Simulation summary

Q: What does PBE0-D3(BJ)//ωB97X-D3(BJ) give for the gas-phase reaction Hf(N(CH3)2)3Cp + cyclo[NHSiH2NHSiH2] → Hf(cyclo[NSiH2NHSiH2])(N(CH3)2)2Cp + HN(CH3)2 (second reactant: a molecular model of a silazane ring of two Si; surface modeled: silicon nitride) (remark: not checked against measurements; a structure keeps a stray imaginary mode)?
A: The reaction enthalpy at 298 K is -41.4 kJ/mol.

Q: What does DD-r2SCAN give for a N–Ge defect pair (NSi–GeSi) in diamond cubic Si (Fd3̄m, no. 227) (minimum-energy configuration at every charge state)?
A: The relaxation volume (charge +1, Fermi level at the valence band top) is -21.8 Å³, the relaxation volume (charge +1, Fermi level at the conduction band bottom) is -24.5 Å³, the slope of the formation energy with tensile biaxial strain in the (001) plane (charge +1, Fermi level at the valence band top) is 170 meV/%, the slope of the formation energy with tensile strain under uniaxial stress along [110] (charge +1, Fermi level at the valence band top, minimum over orientations) is 70 meV/% and the slope of the formation energy with tensile strain under uniaxial stress along [110] (charge +1, Fermi level at the valence band top, maximum over orientations) is 89 meV/%.

Q: What does transition-state theory on CCSD(T)//PBE0-D3(BJ) give for the gas-phase reaction BiH2(NEt2) → BiH3 + EtN=CHMe (remark: not checked against measurements)?
A: The log10 of the high-pressure rate constant in s⁻¹ (200 °C) is -14.4, the log10 of the high-pressure rate constant in s⁻¹ (300 °C) is -9.5 and the log10 of the high-pressure rate constant in s⁻¹ (400 °C) is -6.0.

Task: estimate the HSE06 on r2SCAN geometries result for an O atom (bonded to 3 In and 1 Zn; 3.02 Å from the defect) at interstitial H (charge -1; as a hydroxyl; nearest metals In at 2.6 Å, In at 2.7 Å, In at 2.7 Å, In at 2.8 Å and In at 2.9 Å) in In-Ga-Zn oxide (amorphous, 10:1:1 metal atomic ratio) (remark: such values missed their lab check; a learned potential made the glass; it may ionize in a larger cell; metals trap two of the electrons, and in HSE06 such forms are almost never as stable as charge +1).
Answer: quadrupole coupling C_Q of ¹⁷O -3.02 MHz